1. hexagonal La2O3 [P-3m1], Y on La's site, charge -1, spin 1/2, about Cs symmetry, nucleus: La with 7 O at 2.37 to 2.90 Å, 3.73 Å from the atom with the most spin, mean of 2 alike: r2SCAN on HSE06 geometries (remark: hardly checked against measurements for such a metal; the defect's images may have set the spin's place; the orbital term is left out, and may be large; the isotropic part lacks core polarization) ¹³⁹La isotropic hyperfine coupling constant -8.02 MHz, ¹³⁹La dipolar hyperfine term A_dip (A∥ = A_iso + 2A_dip) 3.71 MHz